crystal; space group; system; functional; remark; hole eff. mass (directional harmonic avg.) [mₑ]
Cs2K3AuO2Te; P-4m2; on the lattice of K3Rb2AuO2Te; DFT-r2SCAN; doubtful; 1.546